crystal  symmetry  theory  calculated bandgap energy [eV]
Rb2PdAgF6  #225  LDA  0.0
Rb4AuHCl2  #10  HSE06  3.4